First-principles data

Calculations on HgZn2SSe2 in I-4m2 with Stillinger-Weber (force field) yield a shear modulus (Hill average) of 27.16 GPa, a Young's modulus (Hill average) of 72.00 GPa, an elastic constant C11 of 98.92 GPa, an elastic constant C12 of 45.65 GPa, an elastic constant C13 of 57.53 GPa and an elastic constant C33 of 101.5 GPa. With SevenNet-0 (machine-learned potential), we obtain for PtAg4Cu3 in Pmmm a shear modulus (Hill average) of 27.46 GPa, a Young's modulus (Hill average) of 75.87 GPa, a highest zone-centre vibration of the computed cell of 183.6 cm⁻¹, a Poisson's ratio (Hill average) of 0.382, a longitudinal speed of sound in a polycrystal of 3.616 km/s and a transverse speed of sound in a polycrystal of 1.582 km/s. Calculations on Hg3PbTe4 in Pm-3m with PET-OMat-S (machine-learned potential) yield a shear modulus (Hill average) of 14.19 GPa, a Young's modulus (Hill average) of 38.23 GPa, a highest zone-centre vibration of the computed cell of 96.46 cm⁻¹, a Poisson's ratio (Hill average) of 0.347, a longitudinal speed of sound in a polycrystal of 2.614 km/s and a transverse speed of sound in a polycrystal of 1.265 km/s. With PET-OMAD-S (machine-learned potential), we obtain for Sc3Cu3SiGe2 in P-62m a shear modulus (Hill average) of 69.11 GPa, a Young's modulus (Hill average) of 170.9 GPa, an elastic constant C11 of 181.3 GPa, an elastic constant C12 of 60.99 GPa, an elastic constant C13 of 74.34 GPa and an elastic constant C33 of 192.1 GPa. With PET-OMat-S (machine-learned potential), we obtain for PtGaAl4 in I41/amd a shear modulus (Hill average) of 50.96 GPa, a Young's modulus (Hill average) of 128.3 GPa, an elastic constant C11 of 137.9 GPa, an elastic constant C12 of 61.44 GPa, an elastic constant C13 of 63.94 GPa and an elastic constant C33 of 145.1 GPa. Calculations on Ag3InGa2Se6 in C2/m with PET-OMAD-S (machine-learned potential) yield a shear modulus (Hill average) of 22.42 GPa, a Young's modulus (Hill average) of 60.91 GPa, a highest zone-centre vibration of the computed cell of 181.4 cm⁻¹, an energy of mixing from AgInSe2 and AgGaSe2 in the R-3m structure of 4.964 meV/atom, a Poisson's ratio (Hill average) of 0.358 and a longitudinal speed of sound in a polycrystal of 3.769 km/s. Calculations on LaBiO2Se in P21/m with DFT (PBEsol) yield a shear modulus (Hill average) of 19.75 GPa, a Young's modulus (Hill average) of 54.73 GPa, a Poisson's ratio (Hill average) of 0.385, a longitudinal speed of sound in a polycrystal of 3.788 km/s and a transverse speed of sound in a polycrystal of 1.636 km/s. Calculations on TiMnCoGe in F-43m with DFT (PBEsol) yield a shear modulus (Hill average) of 118.1 GPa, a Young's modulus (Hill average) of 300.0 GPa, an elastic constant C11 of 372.0 GPa, an elastic constant C12 of 140.1 GPa, an elastic constant C44 of 119.5 GPa and a Poisson's ratio (Hill average) of 0.270.